When an O atom (neighbours Ga at 1.91 Å (which has 4 O), Zn at 2.03 Å (4 O), Ga at 2.13 Å (5 O), Ga at 2.21 Å (5 O); 3.1 Å from the defect) at an O vacancy (charge +2; the missing O was bonded to 2 Ga and 1 Zn; nearest metals Zn at 2.2 Å, Ga at 2.4 Å, Ga at 2.9 Å, Zn at 3.3 Å and Ga at 3.3 Å) in amorphous Ga-Zn oxide (Ga:Zn = 5:1) is calculated with r²SCAN (remark: such values missed their lab check; a learned potential made the glass; includes a lasting rearrangement of the glass; the sign means little, as η is near 1), the C_Q(¹⁷O) is 2.62 MHz and the η (EFG) is 0.90.
We ran HSE06 on a Si vacancy near the interface of SiO2 on Si0.75Ge0.25(110) strained to Si (6.5 Å into the Si0.75Ge0.25 from interface 2, at a site bonded to 2 Ge + 2 Si) (remark: one site in one model) and found that its net spin polarization N↑ − N↓ in charge state 0 is 0.00 μB and its closest Si···Ge approach across the vacancy at charge state 0 is 2.86 angstrom.
When the reaction Cu(acac)2* → Cu(acac)* + acac* on Al-terminated θ-CuAl2(001) precovered with 1.1 acac per nm² (1.83 nm² cell, acac: acetylacetonate) is calculated with rev-vdW-DF2 (remark: this method missed its lab check on clean surfaces' barriers; the saddle has no imaginary mode on a rigid slab; the clean surface's value is doubtful; it binds differently on the clean surface), the difference in gas-referenced transition-state energy between the covered and clean surfaces (covered − clean) is -0.56 eV.
We ran ωB97M-V//ωB97X-D3(BJ) on the gas-phase abstraction Rh(MeCp)(chd) + OH → Rh(cyclo[CH2CHCHCHCHCH])(MeCp) + H2O (chd: 1,3-cyclohexadiene) and found that its Eckart tunnelling factor κ at 100 °C for the highest TS is 1, its Eckart tunnelling factor κ at 200 °C for the highest TS is 1, its Eckart tunnelling factor κ at 300 °C for the highest TS is 1 and its Eckart tunnelling factor κ at 400 °C for the highest TS is 1.
We ran r2SCAN+rVV10 on a gain peak (mostly the O-H stretch of hydrogen-bonded OH bonded to Si) in the infrared difference spectrum (after less before, reacting groups only, field normal to the surface, 20 cm-1 line width) of the step O-HfCl3* + tBuOH → O-HfCl2(OtBu)* + HCl (earlier: HfCl4 binds at O-H and loses Cl as HCl) on α-cristobalite SiO₂(101) surface with 4.9 single silanol groups per nm² (in-plane cell area of 1.6 nm²) (remark: not checked against measurements; the product may have lower forms) and found that its IR band strength gained per cell, quoted for a single line with the same peak height is 240 km/mol.
When the cleavage of the Si–N bond by aqueous H₂PO₄⁻ in the Si(CH₃)₂(NH₂)-NHSiH₃ cluster model of SiCN (associative pathway, 3 additional explicit waters, etchant concentration 1 mol/L) is calculated with ωB97M-V/C-PCM//B3LYP-D4 (remark: this method missed its lab check), the ΔG(separated reactants → product complex) at 25 °C is 1.1 kJ mol⁻¹.
We ran r2SCAN+rVV10 on rescaled rev-vdW-DF2 geometries on out-diffusion of oxygen at the stepped (211) surface of rhodium (oxygen overlayer of 5.6 atoms/nm² (4 per cell), most loosely bound atom migrating from its most stable interstitial site in the top 2.15 Å to its most stable adsorption site, others left adsorbed) (remark: not checked against measurements; the slab may have a lower magnetic state) and found that its Ea (overall, without ZPE) is 0.48 eV.
When Zr on Hf's site in HfO2 [Pca21] (charge -1, spin 1/2, about C1 symmetry, nucleus: Hf with 7 O at 2.07 to 2.34 Å, 3.27 Å from the atom with the most spin) is calculated with PBEsol on HSE06 geometries (remark: the electron may be partly the host's own), the integrated spin magnetization in the atom's Voronoi volume is 0.106 electrons.